Computed values

compound; case; functional; remark; ¹⁷O QCC (C_Q) [MHz]
a-InGaZnO₄; "O atom (bonded to 1 In, 1 Ga and 1 Zn; 3.21 Å from the defect) at interstitial H (charge -1; as H on metal; nearest metals In at 1.9 Å, In at 2.0 Å, Ga at 3.2 Å, Ga at 3.3 Å and Ga at 3.4 Å)"; HSE06 on r2SCAN geometries; "such values missed their lab check; a learned potential made the glass; usually not the lowest form at this charge; includes a lasting rearrangement of the glass"; 5.43